Compound & Functional & Remark & ΔE_form [eV atom⁻¹] \\
\hline
melt-quenched amorphous Si0.52La0.35Y0.13O1.606N0.103 & r²SCAN & a learned potential made the glass & -3.232 \\